Simulation summary

Within r2SCAN+rVV10, hexagonal Ba₃As₂P (#189) is found to have a G-modulus of 18.9 GPa, a modulus of elasticity of 48.8 GPa, a Poisson ratio of 0.29, a ρ_calc of 4.72 g/cm^3, a K of 39.1 GPa and a universal anisotropic index of 0.28.